Calculated properties

With optB86b-vdW, we obtain for Zr3Sc5Pb8 in Cm (remark: doubtful: it includes the strain energy of another functional's geometry) a formation energy per atom of -0.26 eV/atom.